1. an N dangling bond (backed by two Ga and one Al) with added F near the interface of Si3N4 on the polar faces of Al0.25Ga0.75N, 1.1 Å into the Al0.25Ga0.75N from interface 2, the N face, (000-1), of Al0.25Ga0.75N against Si3N4: TASK (remark: one site in one model; a metastable level in HSE06; a lower structure may be missing; involves a charge at which the stack's own anions bond to each other; the carrier is trapped on other atoms nearby; the same calculation in HSE06 missed its lab check) ε(+4/+2) − E_VBM, Al0.25Ga0.75N 0.36 eV, ε(+2/+1) − E_VBM, Al0.25Ga0.75N 1.11 eV, ε(+2/0) − E_VBM, Al0.25Ga0.75N 1.00 eV